Simulation summary

Within DFT-PBEsol, the band of the Si-H stretch of SiH bonded to B and two Si (one mode per cell) at the reacting site after the step BH3(g) → BH2* + H* (at the two atoms of one dimer (bare Si and bare Ge)) on H/Si(001)-(2×1) (fully covered apart from the reacting sites) (2.4 nm² cell) (remark: not checked against measurements; the product may have lower forms) is found to have an I_IR per cell (E ⊥ surface) of 7.1 km/mol.